DFT results

* Q³ α-cristobalite SiO₂(101) surface (4.9 SiOH nm⁻²), band of the Hf-O stretch of OH bonded to Hf (mixed with the bend of OH bonded to Hf and Si; the 2nd highest in wavenumber of 3 such; one mode per cell) at the reacting site after the step O-Hf(C5H5)(OH)2* + H2O → O-Hf(OH)3* + CpH (earlier: HfCp(NMe2)3 binds at O-H and loses NMe2 as HNMe2, then H2O replaces the grafted group's NMe2 with OH, releasing HNMe2 (twice)), 1.6 nm² cell: GGA-PBEsol (remark: such values missed their lab check in r2SCAN+rVV10; the product may have lower forms; less sure, as it couples to atoms that were held) harmonic vibrational wavenumber ν̃ 606 cm-1